DFT results

Task: estimate the r2SCAN meta-GGA result for rhombohedral GaRe2Ta2 (R-3m, #166).
Answer: net spin moment 0.0 μB/atom

Task: estimate the r2SCAN meta-GGA result for rhombohedral manganese antimony telluride (MnSb2Te4) (R-3m, #166).
Answer: net spin moment 0.0 μB/atom

Q: What does r2SCAN meta-GGA give for orthorhombic OsRe2U2 (Cmcm, #63)?
A: The net spin moment is 0.0 μB/atom.

Task: estimate the HSE06 hybrid DFT result for monoclinic TaZnMgN3 (C2/m, #12).
Answer: net spin moment 0.0 μB/atom